{"formula": "rock-salt HfN", "sg": "Fm-3m", "case": "Mn substituting for Hf, 12.5% Mn", "xc": "PBEsol", "remark": "doubtful", "density of states within about 0.4 eV of the Fermi level [states/eV per atom]": 0.288, "net spin moment of the cell [μB]": 3.657, "largest spin moment on one atom [μB]": 3.704}
{"formula": "TaCoNi2", "case": "(100) film, about 7 Å thick, with Mn for the outermost Co", "xc": "PBEsol", "work function [eV]": 4.53}